Simulation summary

compound, symmetry, theory, remark, energy relative to the C2221 structure [meV/atom]
SnO2, P6222, DFT (LDA), doubtful: it includes the strain energy of another functional's geometry, 48.20
α-quartz SiO2, P3221, PW91, -, 7.11